DFT results

r2SCAN on HSE06 geometries predicts that Ge on C's site next to Mg on C's site in C in Fd-3m (charge +1, spin 1/2, about Cs symmetry, nucleus: C with 4 C at 1.49 to 1.54 Å, 2.42 Å from the atom with the most spin) has a ∫(ρ↑ − ρ↓) dV over the atom's Voronoi cell of 0.015 electrons.

r2SCAN on HSE06 geometries gives an Al–Ti defect pair (Al_Si–Ti_Si) in beta-Si3N4 (charge 0, spin 1/2, about C1 symmetry, nucleus: Si with 4 N at 1.73 to 1.74 Å, 3.34 Å from the atom with the most spin) a ∫(ρ↑ − ρ↓) dV over the atom's Voronoi cell of 0.000 electrons.

DD-PBE0 on HSE06 geometries gives a N–S defect pair (N_Si–S_Si) in diamond cubic Si (charge 0, spin 1/2, about C3v symmetry, nucleus: Si with 4 Si at 2.36 to 2.37 Å, 5.92 Å from the atom with the most spin, mean of 6 alike) (remark: the cell is far too small for this state; sensitive to the k-mesh) a ∫(ρ↑ − ρ↓) dV over the atom's Voronoi cell of 0.008 electrons.

PBEsol on HSE06 geometries gives a Tc dopant on a Si site in zincblende SiGe (an ordered alloy, charge 0, spin 1/2, about D2d symmetry, nucleus: Ge with 3 Si at 2.40 to 2.41 Å and 1 Tc at 2.42 Å, 2.42 Å from the atom with the most spin, mean of 4 alike) (remark: another electronic state than HSE06's; not a gapped ground state in this method) a ∫(ρ↑ − ρ↓) dV over the atom's Voronoi cell of 0.000 electrons.